## t-elemental selenium, Sb_Se, 1 in every 27 substituted
r2SCAN+D3(BJ) results
cell parameter a: 4.269 Å
unit cell dimension c: 5.076 Å
mean distance between the dopant and its 2 nearest neighbours: 2.624 Å
relative variation of the volume per atom: -1.745 %

## NiCu2Al (space group F-43m)
r²SCAN results
remark: without LO-TO splitting
maximum zone-center phonon frequency (no LO-TO splitting): 318 cm-1

## Ga3AlP4 (space group P3m1, #156), Si_Ga (site 2 of 3), with 16.7% silicon
r²SCAN results
computed largest E_g near the Fermi energy: 0.410 eV
computed energy of the lowest unoccupied state relative to the highest occupied state: 0.000 eV

## titanium monosilicide (space group Cmmm, #65), Ta_Ti, 1 in every 16 substituted
GGA-PBE results
DOS within ~0.4 eV of E_F: 0.582 states/eV per atom